Simulation summary

According to HSE, HfTi<sub>2</sub>O<sub>6</sub> in Pnma has a net spin moment of 0.00 μB/atom. At the r²SCAN level, KTa9Nb4Bi2 in P4/nmm shows an average volume per atom of 23.0 Å³/atom. At the r²SCAN level, Nd<sub>6</sub>O<sub>7</sub>Se<sub>2</sub>(01-13) surface in P-3m1 (remark: on (01−13), C next to Nd, H to Nd and O) shows an activation barrier E<sub>a</sub> for dissociative adsorption of CH<sub>4</sub>(g) calculated with the r2SCAN functional of 0.48 eV, an energy barrier for CH<sub>4</sub> dissociation from the molecularly adsorbed state (r²SCAN) of 0.69 eV and an energy of the CH<sub>4</sub> dissociation transition state with the r2SCAN functional of 0.48 eV. According to HSE, SrCaNCl in Imma has a calculated energy band gap of 2.45 eV. According to r²SCAN+rVV10, Tl<sub>2</sub>Cd<sub>7</sub>Te<sub>10</sub>(100) surface in C2 has a surface formation energy of 0.39 J/m2. According to r²SCAN, Sc<sub>4</sub>TiN<sub>4</sub> in I4/m has an average volume per atom of 12.3 Å³/atom. According to r²SCAN+rVV10, CsHf<sub>12</sub>Ge<sub>12</sub>Sb<sub>8</sub>Te<sub>4</sub> in Fmmm has a formation energy from the elements of -0.63 eV atom⁻¹. According to r²SCAN, Hf<sub>4</sub>Ti<sub>2</sub>Os<sub>4</sub>Au<sub>3</sub> in I4/mmm has a formation energy from the elements of -0.63 eV atom⁻¹.